Simulation summary

Crystal  Space group  System  Theory  CQ(⁶⁹Ga) [MHz]  Quadrupolar asymmetry parameter ηQ  Voronoi spin population of the atom [electrons]  net s-electron spin within the atom's projector augmented-wave sphere [electrons]  p-orbital spin population in the atom's PAW sphere [electrons]  d-projected spin magnetization within the atom's PAW sphere [electrons]
wurtzite gallium nitride  P63mc, hexagonal  Al-for-Ga substitution next to a vacant Ga site, charge 0, spin 3/2, about Cs symmetry, nucleus: Ga with 4 N at 1.92 to 1.96 Å, 1.92 Å from the atom with the most spin, mean of 2 alike, the higher in isotropic coupling's size of 2 such  HSE06  8.14  0.71  -0.005  -0.005  -0.008  0.008